SrO2(5 1 1) slab (Pa-3, No. 205)
functional: DFT-r2SCAN
remark: perhaps lowered by a distortion
surface energy γ: 0.58 J m⁻²

Sr2Ge3O8(2 2 -1) slab (C2/m, No. 12)
functional: DFT-r2SCAN
surface energy γ: 0.69 J m⁻²

CdZn2TeSe2(3 3 -1) slab (Cc, No. 9)
functional: r2SCAN+rVV10
surface energy γ: 0.48 J m⁻²

Sr2Al2TiO7 (P-421m), (301) surface
functional: DFT-r2SCAN
surface energy γ: 1.20 J m⁻²